Calculated properties

Crystal  Space group  Method  Remark  Cell volume per atom [Å³ per atom]
CaCrOS  Cmc21  HSE06  doubtful  18.0